With DFT (r2SCAN), we obtain for Ba3P4O13 in P-1, #2 (evaluated at temperature T = 300 K) a lattice thermal conductivity (a) of 0.73 W/(m K) and a lattice thermal conductivity (c) of 0.84 W/(m K).
With r2SCAN + spin-orbit coupling, we obtain for BaS3 in P21212, #18 (remark: The undoped crystal's own electrons and holes change the coefficient by 10 μV/K or more up to 10¹⁸ per cm³ at 900 K, and the second set's often at heavier doping and lower temperature too. Those values hang on the gap, and on giving electrons and holes the same relaxation time. r2SCAN usually makes a gap too narrow. HSE06 gives these bands a gap of 1.98 eV) a undoped Seebeck coefficient (600 K) of -766 μV/K.
Calculations on Al4C3(0001) grown on Bi2O2Te(112) with r2SCAN+rVV10 with HSE06 band edges yield a conduction offset (film less substrate) of 1.67 eV.
Calculations on a W self-interstitial in monoclinic WO3 in P21/c, #14 (optimal growth conditions for forming the defect) with r2SCAN with HSE06 band edges (remark: further charges may be stable) yield a formation energy with Fermi level in mid gap of -5.78 eV.
Calculations on Zr2CoPd in C2/m, #12 with r2SCAN + spin-orbit coupling yield an orbital moments (spins along b, Co) of 0.031 μB and an orbital moments (spins along [101], Co) of 0.041 μB.
Calculations on Cs2NaMnBr6 in P-3m1, #164 with hybrid DFT (HSE06) yield a calculated band gap of 0.26 eV.
Calculations on Hf4Mn2In5 in P2/m, #10 with r2SCAN + spin-orbit coupling yield an orbital moments (spins along b, Mn) of -0.013 μB and an orbital moments (spins along [0.44 0 1], Mn) of -0.009 μB.
With r2SCAN+rVV10, we obtain for Tl2HgCl2 in Cmcm a field gradient Vzz (Hg) of -7.19 ×10²¹ V/m², a field gradient's asymmetry (Hg) of 0.90, a quadrupole coupling size (Hg) of 67.3 MHz and a highest NQR line (Hg) of 37.9 MHz.